DFT results

Within LAK, RbF(001) surface (space group Fm-3m) (8.2 Å thick film) is found to have a CBM depth below vacuum of 0.40 eV.
Within GGA-PBE, the (010) surface of SnGeSb2Te5 (space group Cm) (12.2 Å film) is found to have a CBM depth below vacuum of 3.96 eV.